DFT results

1. CrB₂ (chromium diboride) in No. 194, neutral B-site vacancy (VB) (site 1 of 3), 48-site supercell, μ_B at the B-rich limit: SevenNet-0 (machine-learned potential) defect formation enthalpy ΔHf 1.06 eV
2. FGaS in No. 58, sheet, 3-layer slab: r2SCAN+D3(BJ) E_vac − E_VBM 8.73 eV